1. Sr2ZrRuO6 in I4/m, +2% uniaxial strain along [001], other dimensions held: PBE net magnetization 0.20 μB per atom
2. FeCo2 in R3m, (10-10) plane strained biaxially by +3%, remaining dimensions unchanged: vdW-DF2 net magnetization 1.99 μB per atom